Calculated properties

AlCaGeN3 (space group P21), (001) slab
functional: G₀W₀@r2SCAN, with the vacuum from r2SCAN
electron affinity by G0W0 at the most stable face: 0.49 eV
ionisation energy by G0W0 at the most stable face: 5.52 eV